First-principles data

Within r2SCAN meta-GGA, Ti4Ir2Pd3 (C2/m) is found to have a ΔEf of -0.70 eV per atom. Y2MoSiO8 (#82) was studied in r2SCAN meta-GGA, where its ΔEf equals -3.18 eV per atom.